First-principles data

| Compound | System | Functional | Remark | Result |
|---|---|---|---|---|
| Si(100)-(2×1) with two H per dimer, one on each dimer atom | reaction Si-H* + HfCp2Cl2 → Si-Hf(C5H5)Cl2* + CpH (HfCp2Cl2 = dichlorobis(cyclopentadienyl)hafnium), slab cell with a surface area of 1.18 nm² | rev-vdW-DF2//r2SCAN+rVV10 | r2SCAN+rVV10 missed its lab check on barriers | surface reaction barrier starting from the adsorbed state 2.00 eV; transition-state energy relative to the separated reactants 1.47 eV |
| OH-covered SiO2 (101) surface (α-cristobalite model) with 4.9 (Si-O)3Si-OH groups per nm² | etch step (*O)3SiF + FNO(g) → (*O)2SiF2 + *ONO (FNO breaking the Si-O back bond), A = 1.63 nm² per surface cell | ωB97M-V//r2SCAN+rVV10 with a CCSD(T) cluster correction | r2SCAN+rVV10 missed its lab check on barriers; a lower path may exist | E(TS) − E(adsorbed state) 0.96 eV; transition-state energy relative to the separated reactants 0.48 eV; reverse barrier 0.27 eV; overall energy barrier (largest energy rise from any state to any later state) 0.96 eV |
| hcp Zn | (10-11) single crystal, in-plane transport perpendicular to [-12-10], fully diffuse surface scattering (p = 0) | r2SCAN + a Boltzmann size-effect model | - | resistivity at 295 K for a film thickness of 5 nm 16.3 micro-ohm cm; resistivity at 295 K for a film thickness of 10 nm 12.0 micro-ohm cm; resistivity at 295 K for a film thickness of 20 nm 9.67 micro-ohm cm |
| bare (0001)-oriented ruthenium surface | surface Ru atom (bonded to 9 Ru, and to Ti of the adsorbate; level with the adsorbate-free surface's top heavy atom) beside the adsorbed product of the step Ti(NMe2)4 → Ti(NMe2)3* + NMe2*, at a coverage of 0.99/nm² | RPBE ΔSCF on r2SCAN+rVV10 geometries | its lab check passed, but had no case like this; the product may have lower forms | Ru 3d5/2 core-level binding energy (CLBE, Fermi-level reference, aligned to one measured peak) 279.58 eV; ΔBE(Ru 3d5/2) vs. the substrate peak -0.42 eV |
| hafnon (HfSiO4) | Hf-site Mn, most stable geometry for each charge state | r²SCAN | the supercell may bias an open shell's anisotropy; not checked against measurements | lowest principal value of the elastic dipole tensor for q = -2, EF = E_VBM (positive = expansive) 7.0 eV; intermediate principal value of the elastic dipole tensor (positive = expansive) for charge state -2, Fermi level at the VBM 7.0 eV; largest principal value of the elastic dipole tensor in charge state -2 with the Fermi level at the VBM (positive for lattice expansion) 11.9 eV |
| cubic In2O3 | Ga–vacancy defect pair (Ga_In–V_In), charge 0, spin 1/2, on the In site with 6 O at a mean 2.19 Å and the In site with 6 O at a mean 2.19 Å, about C1 symmetry, nucleus: Ga with 5 O at 1.88 to 2.12 Å, part of the defect, 3.3 Å from the atom with the most spin | r2SCAN on HSE06 geometries | - | e²qQ/h for ⁶⁹Ga -14.0 MHz; net unpaired spin inside the atomic Voronoi polyhedron 0.000 electrons |
| otherwise H-covered Si(001)-2×1, with its top three layers of Ge | reaction Cl* + H* → HCl(g) (recombinative desorption) at the two atoms of one dimer (Ge-Cl and Ge-H), lateral cell area of 2.36 nm² | transition-state theory on HSE06-D3(BJ)//r2SCAN+rVV10 with a ωB97M-V cluster correction | r2SCAN+rVV10 missed its lab check on barriers; the products lie above the transition state | log10(k/s⁻¹) at 400 °C -1.4; log10(k/s⁻¹) at 600 °C 1.9; log10(k/s⁻¹) at 800 °C 4.0; log10(k/s⁻¹) at 1000 °C 5.5 |
| polar orthorhombic (Pca21) HfO2 with Zr on 75% of the cation sites, with the dopants filling adjacent cation planes in turn, normal to the polar phase's a axis | stress-free, Zr24Hf8O64 cell, single domain, axis 1 the long one and 3 along the polarization as counted from fluorite | HSE06 | not checked against measurements | piezoelectric coefficient d33 -1.7 pm/V; piezoelectric coefficient d31 -4.1 pm/V; piezoelectric coefficient d32 -2.2 pm/V; piezoelectric coefficient d15 -3.7 pm/V; piezoelectric coefficient d24 6.7 pm/V; piezoelectric strain coefficient d33,f of a laterally clamped film, along c -3.44 pm/V |
| GaN | O–F defect pair (O_N–F_i), charge 0, atom: O with 3 Ga at 1.86 to 1.96 Å and 1 F at 2.22 Å, part of the defect | r2SCAN ΔSCF | such values missed their lab check | O 1s core-level binding energy shift relative to substitutional O on the N site in charge state +1 -1.50 eV; initial-state component of the O 1s XPS chemical shift, referenced to oxygen substituting for nitrogen in the +1 charge state -1.72 eV; final-state contribution to the O 1s core-level shift relative to O on the N site in charge state +1 0.22 eV |
| W (110), bare | reaction MoOCl4 → MoOCl3* + Cl* at a full inhibitor layer of 3-hexyne (bound by hexyne → C6H9* + ½ H2; 3.4 per nm²), in-plane cell area 1.48 nm², pressure of the gas 10 Pa | transition-state theory on rev-vdW-DF2//r2SCAN+rVV10 | not checked against measurements; each molecule is taken to wait as the bound ion; its electronic state is in doubt; the adsorbed precursor is ionized, so this holds only at about one per cell; with estimated vibrations | Ea(from adsorbed state, 400 °C) in the Arrhenius rate law 1.34 eV; log10 of the first-order rate constant for reaction of the adsorbed species, in s⁻¹, at 400 °C 1.8; log10 of the gross forward rate per site in s⁻¹ at 400 °C, not corrected for the reverse reaction -1.2 |
| monoclinic (P21/c) Hf0.5Zr0.5O2 with Ba on 6.25% of the cation sites and compensating vacancies on 3.12% of the O sites | clamped to the polar phase's (001) plane at -2% biaxial strain, in its own lowest orientation, one quasi-random Hf15Zr15Ba2O62 cell | LDA | not checked against measurements | shortest edge length of the pseudo-cubic unit cell 4.892 Å; bpc (apc ≤ bpc ≤ cpc) 5.136 Å; length of the longest pseudocubic cell edge 5.317 Å |
| monoclinic Ga2O3 | Ga-site Ni, Ga site in a shell of 6 O, mean radius 2.00 Å, charge states 0 and -1 with net moments of 1 μB and 2 μB respectively | HISS | a lower electronic state was found; the host also self-traps holes; such values missed their lab check | photon energy of vertical emission on hole capture at charge -1, if radiative 0.80 eV; E_opt (vertical), hole photoionization to the valence band from charge 0 3.40 eV |
| hydroxylated (-111) facet of m-HfO2 bearing 2.3 terminal and 2.3 bridging OH groups plus 2.3 adsorbed H2O per nm² | surface O atom (bonded to 3 Hf; 1.7 Å below the surface's top heavy atom; one of 6 alike) | r2SCAN ΔSCF on r2SCAN+rVV10 geometries | its lab check passed, but had no case like this | binding energy Eb of the oxygen 1s level with respect to the vacuum level on a scale anchored to one measured peak 534.41 eV; ΔBE(O 1s) vs. the substrate peak -0.33 eV; O 1s CLS in the initial-state approximation, relative to the substrate peak -0.33 eV; final-state contribution to the O 1s core-level shift relative to the substrate peak 0.00 eV |
| second transition state in the aqueous cleavage of the Si-N bond of Si(CH3)(NH2)2-NHSiH3 (a cluster model of SiCN) by acid hydrolysis with H3O⁺ | 3 further explicit waters, etchant at 1 mol/L, associative path; at this point: H transfer | B3LYP-D4/C-PCM | - | Si–N distance to the leaving group 1.740 Å; imaginary frequency magnitude 372 cm^-1 |
| amorphous InGaZnO4 (cooled at 270 K/ps) | O atom (bonded to 4 Zn at 1.92 to 2.21 Å), defect-free, quenched sample 2 | r²SCAN | such values missed their lab check; a learned potential made the glass | ¹⁷O NMR quadrupolar coupling parameter C_Q -2.81 MHz; η (EFG) 0.40 |
| one Mo atom on a free-standing h-BN sheet, one layer thick, with a 21.8° grain boundary built from 5-7 dislocation cores with N-N bonds | deposited from above, final relaxed position, 96 atoms in the periodic sheet | r2SCAN+rVV10 | the cell has a second, opposite boundary | HOMO energy relative to the vacuum level on the atom's side -4.54 eV; lowest unoccupied level relative to vacuum on the atom side -2.15 eV |
| Al0.67Sc0.33N (wurtzite), Zn content 4.17% and Si content 4.17% of cation sites | fully relaxed, single Al28Sc16Si2Zn2N48 SQS, single domain | PBEsol | not checked against measurements | piezoelectric stress constant e33 2.64 C/m²; piezoelectric stress constant e31 -0.74 C/m²; piezoelectric stress constant e15 -0.27 C/m²; effective piezoelectric stress coefficient e31,f of a clamped film -2.61 C/m² |
| MoO(NH)* decomposition to Mo(NH)* + O* over Mo/N-terminated β-Mo2N(001) | - | r2SCAN+rVV10//rev-vdW-DF2 | the same calculation in rev-vdW-DF2 missed its lab check; the saddle has no imaginary mode on a rigid slab | forward barrier Ea,fwd, referenced to the adsorbed reactant 2.20 eV |
| amorphous In-Ga oxide (In:Ga = 1:2) | Ga atom (with a share of the trapped electrons; neighbours O at 1.88, 1.88 and 1.92 Å; nearest metal In at 2.68 Å; 1.49 Å from the defect) at an O vacancy (charge 0; the missing O was bonded to 2 In and 2 Ga; nearest metals Ga at 1.5 Å, In at 1.9 Å, In at 2.3 Å, Ga at 2.5 Å and Ga at 3.4 Å) | r²SCAN | not checked against measurements; a learned potential made the glass; with the core hole its sign may differ | initial-state ΔBE(Ga 1s) vs. the Ga mean in the defect-free film -0.25 eV; initial-state ΔBE(Ga 1s) vs. the same atom without the defect 0.05 eV |
| bare (110)-oriented molybdenum surface | ordered monolayer of the alkyne C10H18 (R-C≡CH → RCC* + ½ H2, R = octyl), surface density 3.58 molecules per nm², 1 in each cell | optB88-vdW on rev-vdW-DF2 geometries | not checked against measurements; noisy by about 0.05 eV | substrate workfunction (WF) before SAM deposition 4.85 eV |
| gas-phase dissociative ionization e⁻ + FeCp(SiH3)(CO) → FeCp(CO)⁺ + SiH3 + 2 e⁻ | - | r2SCAN-D4//ωB97X-D3(BJ) | not checked against measurements; a ground state's spin is unsure | thermodynamic energy threshold E_thr at 0 K 9.52 eV |
| gas-phase reaction LaF → La + F | - | a collision-limit estimate on PBE0-D3(BJ) | not checked against measurements; spin-orbit coupling is treated only roughly; a ground state's spin is unsure | log10 of an upper bound on the high-pressure rate constant in s⁻¹ at 200 °C -55.7; log10 of an upper bound on the high-pressure rate constant in s⁻¹ at 300 °C -43.3; log10 of an upper bound on the high-pressure rate constant in s⁻¹ at 400 °C -34.5 |
| Co-doped polar orthorhombic Hf0.5Zr0.5O2 (Pca2₁) with Co on 3.12% of cation sites and charge-compensating vacancies on 1.56% of O sites | zero external stress, random alloy modelled by one Zr16Hf15CoO63 SQS | LDA | not checked against measurements | a-axis length 5.188 Å; cell length b 4.994 Å; unit-cell dimension along the c axis 5.023 Å |
| amorphous AlOF | top Al atom (originally bonded to 4 F and 2 O) carrying 3 hfac (the surface has 3 F fewer), in a rebuilt form of the surface, 1.39 nm² cell | r2SCAN+rVV10 | a state may be metastable; crowded by its periodic images; one site of one small amorphous model | Bader charge of the Al atom 2.61 e; total Bader charge on the ligands -2.66 e; Al atom outward displacement 2.51 Å; shortest aluminum–surface bond length 1.82 Å; CN of Al to the surface (remaining bonds, excluding ligands) 1 |